Computed values

Within RPBE//r2SCAN+rVV10, a neutral P atom on As's site in β phase of the clean AlAs(001)-c(4×4) surface (in-plane supercell area 1.28 nm²) (remark: r2SCAN+rVV10 missed its lab check) is found to have a surface segregation energy relative to the eighth atomic layer (negative when favoured) of 0.56 eV, a segregation energy from the eighth atomic layer to the second atomic layer (a fourfold site next to two anions) (negative if favourable) of 0.17 eV, a segregation energy from the eighth atomic layer to the second atomic layer (a threefold site next to one anion) (negative if favourable) of 0.27 eV, a ΔE_seg from layer 8 to layer 4 (negative values favour segregation) of -0.09 eV and a segregation energy from the eighth atomic layer to the sixth atomic layer (negative if favourable) of 0.01 eV.